Computed values

Calculations on beta-Cu2HgI4 (I-42m) (-1.2% uniaxial strain along [110]) with GFN1-xTB (tight binding) yield a m_e* of 0.22 m0.
With DFT-r2SCAN, we obtain for GaInSc2O6 (Cm, no. 8) (uniaxially strained by +0.75% along [010]) (remark: doubtful) a direction-averaged hole mass m_h (harmonic mean) of 1.637 m0.
With DFT-PBEsol, we obtain for MgZnGeSb2 (P-6m2) (at 1 GPa) a calculated E_gap of 0.00 eV.
With DFT-PBEsol, we obtain for AlInN2 (Cm) (+1.5% biaxial strain in the (001) plane, other dimensions held) a calculated E_gap of 1.10 eV. When Al0.5In0.5N (alloy, wurtzite, P63mc) is measured, the optical gap is 2.56 eV (film, sputtered on sapphire, degenerate n-type 10^20-10^21 cm-3, Burstein-Moss shifted).